DFT results

We ran HSE on the point defect C_N (site 2 of 2) in Ti4N3 (space group I4/mmm) (6.67% C-doped) and found that its density of states within about 0.4 eV of the Fermi level is 0.408 states/eV per atom.

When the neutral point defect v_Ti (next to 2 Ge, 8 Si and 4 Ti) in Ti3VGeSi7 (space group P2) (cell size N_atoms = 36) is calculated with r²SCAN, the density of states within about 0.4 eV of the Fermi level is 0.392 states/eV per atom.

When Ta2Fe3Co (space group P6_3/mmc) is calculated with HSE, the density of states within about 0.4 eV of the Fermi level is 0.559 states/eV per atom, the spin polarisation near the Fermi level is 47.52 % and the largest spin moment on one atom is 3.081 μB.

When the neutral point defect Si_Ge (site 1 of 4) in GeSiC (space group P1) (cell size N_atoms = 48) is calculated with DFT-LDA, the density of states within about 0.4 eV of the Fermi level is 0.133 states/eV per atom.

We ran GGA-PBEsol on Sr3HfFe2O9 (space group P-3m1) (remark: doubtful: the moment doesn't fit the electron count, so bands are partly filled on this k-mesh) and found that its density of states within about 0.4 eV of the Fermi level is 0.303 states/eV per atom, its spin polarisation near the Fermi level is -22.06 % and its largest spin moment on one atom is 2.335 μB.

When the point defect Mo_Ta (site 1 of 2) in TiTaC (space group R3m) (on 1 of 8 sublattice sites) is calculated with HSE, the density of states within about 0.4 eV of the Fermi level is 0.476 states/eV per atom.

We ran optB86b-vdW on the point defect Br_Se (next to 3 Pt) in Pt3NiSe8 (space group R-3m) (on 1 of 32 sublattice sites) and found that its density of states within about 0.4 eV of the Fermi level is 0.294 states/eV per atom.

We ran HSE on CoFePdNi (space group P2/m) and found that its density of states within about 0.4 eV of the Fermi level is 0.358 states/eV per atom, its spin polarisation near the Fermi level is -46.00 % and its largest spin moment on one atom is 3.401 μB.

We ran r²SCAN on NiHfP2 (space group P4/nmm) and found that its density of states within about 0.4 eV of the Fermi level is 0.478 states/eV per atom.

We ran DFT-LDA on L12 TiCo3 (space group Pm-3m) and found that its density of states within about 0.4 eV of the Fermi level is 1.509 states/eV per atom, its spin polarisation near the Fermi level is -11.28 % and its largest spin moment on one atom is 0.248 μB.

When Y6As3TeS2 (space group C2/m) is calculated with r²SCAN, the density of states within about 0.4 eV of the Fermi level is 0.325 states/eV per atom.

We ran r²SCAN on the neutral point defect V_La in La4Si3 (space group I-43d) (cell size N_atoms = 28) and found that its density of states within about 0.4 eV of the Fermi level is 0.660 states/eV per atom.

We ran DFT-LDA on InPd4BiSb2 (space group Imm2) and found that its density of states within about 0.4 eV of the Fermi level is 0.478 states/eV per atom.

We ran r²SCAN-L on the neutral point defect V_B in Ca3Ir2B (space group C2/c) (cell size N_atoms = 24) and found that its density of states within about 0.4 eV of the Fermi level is 0.443 states/eV per atom.

We ran GGA-PBEsol on Mg2PtPd (space group Cmmm) and found that its density of states within about 0.4 eV of the Fermi level is 0.237 states/eV per atom.

When the point defect Ga_Al in Zr5AlPb2 (space group C2/c) (on 1 of 4 sublattice sites) is calculated with r²SCAN+SOC, the density of states within about 0.4 eV of the Fermi level is 0.881 states/eV per atom.